[GGA-PBEsol] cubic Cu (Fm-3m), cobalt impurity atom on the (111) facet, Co dopant occupying a step-edge Cu lattice site, one dopant per 7.6 Å step length, non-reconstructed (332) vicinal slab, 11.7 Å terraces, close-packed B-step with a triangular microfacet (remark: converged only to about 0.04 eV): ΔΦ relative to the clean surface = 0.05 eV
[GGA-PBEsol] cubic Rh (Fm-3m), atomic H adsorbate on the (111)-oriented surface, H adsorbed at the close-packed B step (triangular microfacet), coordinated to 2 Rh at its upper edge and 1 at its base, one adsorbate every 8.0 Å along the step, unreconstructed stepped (332) with 12.3 Å wide terraces (remark: converged only to about 0.04 eV): ΔΦ relative to the clean surface = 0.03 eV